First-principles data

- Th3WN6 (Cmc2_1, orthorhombic): Boltzmann equation in r2SCAN Wigner coherence term as a fraction of the total lattice thermal conductivity at room temperature (r2SCAN, Boltzmann transport) 5.00 %, ratio of maximum to minimum directional lattice thermal conductivity at room temperature from the Boltzmann transport equation with the r2SCAN functional 1.71, smallest principal value of the lattice thermal conductivity tensor at room temperature from the Boltzmann transport equation with r²SCAN 3.84 W/mK, average frequency-normalised phonon linewidth at room temperature (Boltzmann transport, r2SCAN) 1.50 %, κ_l,avg at room temperature (r²SCAN) 5.15 W/mK
- SnH6S2Cl6 (P321, trigonal), (10-12) surface: r2SCAN+rVV10 (remark: perhaps lowered by a distortion) γ_surf 0.14 J m⁻²
- Pr3SbO3 (C2/m): r2SCAN+rVV10 compression modulus 94 GPa
- Mg4CdSe5 (P3m1, trigonal), (01-11) surface: r²SCAN (remark: perhaps lowered by a distortion) γ_surf 0.56 J m⁻²
- Ba3SrO4 (Pm-3m): r2SCANh volume 20.3 Å³ per atom
- Lu2CoAl3 (P63/mmc): r²SCAN maximum local magnetic moment 1.14 μB, net magnetization 0.00 T, absolute DOS spin polarization at E_F 0.00 %, energy of the lowest non-ferromagnetic order relative to the ferromagnetic state -23 meV per magnetic atom
- Ti4BN2 (Cmcm, orthorhombic): r²SCAN G-modulus 148 GPa, E 365 GPa
- Nb5Sb4 (I4/m, tetragonal), (210) surface: r²SCAN (remark: perhaps lowered by a distortion) γ_surf 0.95 J m⁻²
- LiNiCu3 (Cmcm, orthorhombic): r²SCAN density ρ 7.57 g cm⁻³, E_compound − E_competing phases 57 meV atom⁻¹, atomization energy per atom 3.55 eV/atom, density of states at the Fermi level 0.36 per eV per atom
- FeTaSe3 (P21/m): r2SCAN+rVV10 volume 21.9 Å³ per atom
- LiNbO3-type ZnSnO3 (R3c): r²SCAN compression modulus 194 GPa
- AuGe (P63/mmc): r²SCAN volume 19.6 Å³ per atom
- Na2H4TeO6 (C2/c, monoclinic): r2SCAN+rVV10 frequency of the softest optical mode at the Brillouin-zone center 60 1/cm, max. Gamma-point phonon frequency (incl. LO/TO splitting) 3338 1/cm, out-of-plane static relative permittivity ε_r 6.54
- CuV5O12 (C2, monoclinic): r2SCAN+U compression modulus 67 GPa
- CaPd5 (P6/mmm, hexagonal): anisotropic Eliashberg theory in r2SCAN anisotropic Eliashberg Tc with the r2SCAN functional (incl. SOC correction, if any) 0.5 K
- gamma-S3O9 (Pna21), (230) surface: r2SCAN+rVV10 γ_surf 0.13 J m⁻²